First-principles data

| formula | symmetry | experimental value | method | remark | result |
|---|---|---|---|---|---|
| SrMg₂P₂ | P-3m1 | - | strained cells' levels (r²SCAN, without spin-orbit coupling) | - | CBM deformation potential E_def 3.3 eV |
| Cu₂HgGeTe₃S | Cm | - | r²SCAN+rVV10 | - | volume 25.9 Å³/atom |
| DyAgIn₂ | I4/mmm | - | linear response in r²SCAN | - | λ 0.31 |
| Ba₂W₃O₁₀ | C2/m | - | r2SCAN | without scattering by electrons | lattice contribution to the thermal conductivity along a at room temperature (Boltzmann transport, r2SCAN functional) 2.57 W/m·K; b-axis κ_l at room temperature obtained by solving the BTE with the r²SCAN functional 2.22 W/m·K; c-axis κ_lat at room temperature from first-principles Boltzmann transport (r²SCAN) 2.15 W/m·K; r2SCAN-BTE orientationally averaged lattice thermal conductivity at room temperature in the isotopically pure limit 2.31 W/m·K; lattice thermal conductivity along the most conductive direction at room temperature (BTE, r2SCAN) 2.58 W/m·K |
| Sr2MnO4 | I4/mmm | ordered moment 2.42 μB (K2NiF4 type, for Mn, along c, neutron diffraction) | r2SCAN | - | maximum local magnetic moment 2.43 μ_B; μ_0M_s 0.00 T; ferromagnetic stabilization energy relative to the lowest competing magnetic order -69 meV per magnetic atom |
| chalcopyrite CuBSe₂ | - | - | HSE06, on the structure from r²SCANh | - | ion-clamped dielectric constant from the HSE06 hybrid functional 7.78 |
| SrCu₂Sb₂ | P4/nmm | - | r²SCAN+rVV10 | - | formation energy per atom -0.51 eV per atom |
| Zn(IO₃)₂·H₂O | P2₁/c | - | r²SCAN0 | - | theoretical direct gap E_g^dir 6.30 eV; crystallographic density D_x 4.44 g/cm³; formation energy ΔE_cp relative to the most competing phases 27 meV per atom |